tetragonal Au$_3$InSb$_2$ (space group I4/mmm) / r2SCAN / stiffness matrix element C$_{44}$ 7.2 GPa
La2IrZn7 (space group P-4m2) / r2SCAN / η$_Q$(La) 0.12 / electric field gradient (EFG) V$_{zz}$ at iridium nuclei 3.48 ×10²¹ V/m² / η$_Q$(Ir) 0.00
CrRhO4 (space group I41md) / r2SCAN / mean spins by Hirshfeld partitioning (Cr) 2.09 μB
BiBO3 (space group P21/c), Eu on Bi's site, in the growth that favours it most / r2SCAN with HSE06 band edges / formation energy at the VBM for charge state 0 0.61 eV
monoclinic Ba$_3$Au$_2$Sn$_2$ (space group C2/m) / r2SCAN / electric field gradient (EFG) V$_{zz}$ at gold nuclei 40.1 ×10²¹ V/m² / η$_Q$(Au) 0.45 / unsigned quadrupole coupling constant (QCC) of Au 531 MHz / highest-frequency Au NQR line 274 MHz
triclinic RbNa$_2$CrF$_8$ (space group P$\bar{1}$) / r2SCAN+U / magnetization M 0.17 μB per atom
cubic TaNbMoFe (space group F$\bar{4}$3m) / r2SCAN / T$_{CW}$ -34 K
monoclinic Sr$_2$AuSn$_3$ (space group Cm) / r2SCAN / electric field gradient (EFG) V$_{zz}$ at gold nuclei -7.13 ×10²¹ V/m² / η$_Q$(Au) 0.40 / unsigned quadrupole coupling constant (QCC) of Au 94.2 MHz / highest-frequency Au NQR line 48.4 MHz
α-Ga2O3 (space group R-3c), Cl on O's site, in the growth that favours it most / r2SCAN with HSE06 band edges (remark: further charges may be stable) / formation energy at the VBM for charge state +1 -0.71 eV
hexagonal La$_5$Bi$_3$Br (space group P6$_3$/mcm) / r2SCAN+rVV10 / unsigned quadrupole coupling constant (QCC) of Br 40.1 MHz / highest-frequency Br NQR line 20.0 MHz
NaCa3IrO6 (space group R-3c) / r2SCAN / T$_{CW}$ 10 K
La6IrSe5 (space group C2/m), 193Ir Mössbauer spectrum / r2SCAN+rVV10 / iridium quadrupole splitting Δ -0.98 mm/s / electric field gradient (EFG) V$_{zz}$ at iridium nuclei -6.16 ×10²¹ V/m² / η$_Q$(Ir) 0.45